Compound; Space group; Case; Functional; Remark; Result
Cs3In3Sb2; R-3m; -; PBEsol; doubtful: the average over energy may be far from the value at the Fermi level itself, and can even change the other way; electronic density of states near the Fermi level (within about 0.2 eV) 1.058 states/eV per atom
monoclinic ordered TaCoSi0.5Ge0.5; Pm; on the lattice of Ta2Pt2SiGe; HSE06; -; electronic density of states near the Fermi level (within about 0.2 eV) 0.559 states/eV per atom
orthorhombic intermetallic ZrMnIr; Imma; +0.75% biaxial strain in the (001) plane; r²SCAN; -; "electronic density of states near the Fermi level (within about 0.2 eV) 0.830 states/eV per atom; largest single-site spin moment (m_max) 3.064 Bohr magnetons"
LaZrPd6; P4/mmm; -; HSE12s; -; electronic density of states near the Fermi level (within about 0.2 eV) 0.167 states/eV per atom
tetragonal Sc4Sb2PS; P4/mmm; -; r²SCAN+SOC; -; electronic density of states near the Fermi level (within about 0.2 eV) 0.271 states/eV per atom
tetragonal manganese telluride (Mn5Te4); I4/m; spins ferromagnetic; PBEsol; doubtful: it relaxed to a cell whose proportions differ from the given one's by over 8%; "electronic density of states near the Fermi level (within about 0.2 eV) 0.700 states/eV per atom; spin polarization P close to the Fermi level 54.16 %; largest single-site spin moment (m_max) 2.021 Bohr magnetons"
Ti5Fe3; Cmmm; -; r²SCAN; -; "electronic density of states near the Fermi level (within about 0.2 eV) 1.158 states/eV per atom; polycrystalline shear modulus in the Voigt-Reuss-Hill approximation 50.09 GPa; isotropic Young's modulus in the Voigt–Reuss–Hill (VRH) scheme 136.8 GPa; polycrystalline Poisson's ratio ν (Hill average) 0.365; longitudinal wave speed cL in a polycrystal 6.166 km/s; shear sound speed (polycrystalline) 2.841 km/s"
CaInSi; P63/mmc; at 2 GPa; r²SCAN+SOC; -; electronic density of states near the Fermi level (within about 0.2 eV) 0.378 states/eV per atom
tetragonal intermetallic Hf5Cd4Al; P4/mmm; +1.5% biaxial strain in the (001) plane; AM05; -; electronic density of states near the Fermi level (within about 0.2 eV) 0.922 states/eV per atom
tetragonal ordered BaIn2.5Al1.5; P-4m2; at 1.5 GPa; LDA; doubtful; electronic density of states near the Fermi level (within about 0.2 eV) 0.279 states/eV per atom
cubic intermetallic TiGa7; Fm-3m; +1% biaxial strain in the (001) plane, other dimensions held; HSEsol; -; "electronic density of states near the Fermi level (within about 0.2 eV) 0.472 states/eV per atom; elastic strain energy 1.914 meV atom⁻¹; mean in-plane stress (negative in compression) 1.781 GPa"
fluorite AmO2; -; +0.75% biaxial strain in the (001) plane; PBEsol+SOC; doubtful; electronic density of states near the Fermi level (within about 0.2 eV) 1.072 states/eV per atom
rhombohedral titanium thallium nitride (Ti2TlN); R3m; -; revTPSS; -; "electronic density of states near the Fermi level (within about 0.2 eV) 0.600 states/eV per atom; mean magnitude of the group velocity on the Fermi surface 2.573 10⁵ m/s"
tetragonal intermetallic ZrTiCu; P4/nmm; -; MS-PBEl; -; electronic density of states near the Fermi level (within about 0.2 eV) 0.626 states/eV per atom
cubic intermetallic Nb6NiAg; Pm-3; -; r²SCAN; -; "electronic density of states near the Fermi level (within about 0.2 eV) 1.222 states/eV per atom; polycrystalline shear modulus in the Voigt-Reuss-Hill approximation 74.00 GPa; isotropic Young's modulus in the Voigt–Reuss–Hill (VRH) scheme 195.4 GPa; elastic modulus C11 331.4 GPa; elastic modulus C12 106.0 GPa; elastic modulus C44 55.48 GPa"
trigonal indium silver cobalt antimonide (In3Ag2Co2Sb3); P3m1; -3.6% uniaxial strain along [1-100]; r²SCAN; -; "electronic density of states near the Fermi level (within about 0.2 eV) 0.496 states/eV per atom; stress along the uniaxial loading direction (positive for tension) -2.316 GPa"